DFT results

barium magnesium sulfide (BaMgS2) [Pnma, #62], (100) facet, 7.1 Å thick layer / r2SCAN+SOC / VBM depth below vacuum: 5.3 eV
B3PAsSb(010) [Cm, #8], 8.5 Å thick layer / SCAN / VBM depth below vacuum: 5.5 eV
orthorhombic SiAs2, two-dimensional crystal, thickness of 3 layers / r2SCAN+D4 / VBM depth below vacuum: 5.3 eV
beryllium mercury telluride (BeHg2Te3) [Cmc2_1, #36], (100) facet, 19.6 Å thick layer / DFT-HSE06 / VBM depth below vacuum: 5.4 eV
MgCdS2 [P-4m2], (100) surface, 14.2 Å film / DFT-PBEsol / VBM depth below vacuum: 6.1 eV
SrGeN2(001) [P2_1/c, #14], 5.2 Å thick layer / HSE12s+SOC / VBM depth below vacuum: 3.9 eV
YCuS2 [P3m1], (11-20) surface, 3.9 Å film / vdW-DF-cx / VBM depth below vacuum: 4.9 eV
tantalum aluminum oxide (Ta2AlO6) [P4_2/mnm, #136], (100) facet, 9.3 Å thick layer / HSE03 / VBM depth below vacuum: 5.3 eV
GaAlAsSb [Pmc21], (010) surface, 14.4 Å film / WC / VBM depth below vacuum: 4.5 eV
YFBr2 [P63/mmc], sheet, 2 layers / rSCAN / VBM depth below vacuum: 7.9 eV
lead oxide (Pb3O4) [Pbam, #55], (100) facet, 10.2 Å thick layer / DFT-HSE06 / VBM depth below vacuum: 6.7 eV
magnesium zinc oxide (MgZn2O3) [Cc, #9], (010) facet, 9.6 Å thick layer / DFT-HSE06 / VBM depth below vacuum: 6.6 eV
barium strontium silicide (BaSrSi) [Pnma, #62], (100) facet, 4.2 Å thick layer / DFT-PBEsol / VBM depth below vacuum: 2.3 eV
rubidium vanadium bromide (RbVBr3) [P6_3/mmc, #194], (10-10) facet, 6.3 Å thick layer / DFT-HSE06 / VBM depth below vacuum: 4.6 eV
Ta3CSe3 [R-3], sheet, 1 layer / HSE06+D3(BJ) / VBM depth below vacuum: 4.9 eV
AsSeCl [P3m1], sheet, 1 layer / PBEsol+D3(BJ)+SOC (remark: doubtful) / VBM depth below vacuum: 5.6 eV
magnesium cadmium mercury sulfide (MgCdHgS3), (010)-cut slab, film thickness ca. 8 Å, Miller indices {100} referred to the underlying tetragonal lattice / PBEsol+D3 / VBM depth below vacuum: 5.9 eV
hafnium titanium nickel silicide (HfTiNiSi2) [I-4m2, #119], (100) facet, 3.8 Å thick layer / DFT-HSE06 / VBM depth below vacuum: 3.4 eV
Mo2W3S6Se4 [Cm, #8], two-dimensional crystal, 1-layer / HISS / VBM depth below vacuum: 6.1 eV
SnGeSSe3 [P2_1/m, #11], two-dimensional crystal, thickness of 2 layers / r2SCAN+D3(BJ) / VBM depth below vacuum: 6.1 eV
ScZrTaO6 [P42nm], (100) surface, 9.6 Å film / DFT (LDA) / VBM depth below vacuum: 7.9 eV
CsH2I(100) [Pmmn, #59], 10.8 Å thick layer / DFT (LDA) / VBM depth below vacuum: 5.4 eV
Cs2PdTeO6 [P-3m1], (11-20) surface, 6.4 Å film / DFT-PBEsol / VBM depth below vacuum: 5.7 eV
potassium magnesium hydride (K2MgH4) [I4/mmm, #139], (001) facet, 6.7 Å thick layer / DFT-PBEsol / VBM depth below vacuum: 3.6 eV